DFT results

[DFT (LDA)] BaSrTiSnO6 (space group Pmm2) (remark: doubtful: the cell and its end members may not have kept one structure): energy of mixing from Ba2TiSnO6 and Sr2TiSnO6 in the P4mm structure = 2.740 meV/atom
[DFT-PBEsol] Ag₃Cu₂In (space group P6̄m2), neutral copper-on-indium antisite, calculated in a cell of 24 atoms: density of states within about 0.4 eV of the Fermi level = 0.301 states/eV per atom
[DFT-PBEsol] Zn₅S₄Te (space group I4̄m2), iodine substitutional on sulfur (site 1 of 2), 25% I doping (remark: doubtful): net spin moment of the cell = 0.102 μB, largest spin moment on one atom = 0.027 μB
[DFT (LDA)] PtCu2 (space group I4/mmm), (001) surface, 14.7 Å film: work function = 4.78 eV
[DFT-r2SCAN] Na3As-type trisodium antimonide(0001) surface, film thickness 4.7 Å (remark: doubtful: it includes the strain energy of another functional's geometry): surface energy = 0.31 J/m²
[WC] CaCo₂As₂(100) surface (space group I4/mmm), film thickness 4.0 Å: density of states within about 0.2 eV of the Fermi level = 0.798 states/eV per atom, largest spin moment on one atom = 0.010 μB
[DFT-r2SCAN] manganous chloride (space group Ccce), indium substitutional on manganese, 1 in every 8 substituted: net spin moment of the cell = 4 μB, largest spin moment on one atom = 4.417 μB
[DFT-PBE] yttrium monoaluminate(112̄0) surface (space group R3̄c), film thickness 10.6 Å: theoretical band gap = 3.99 eV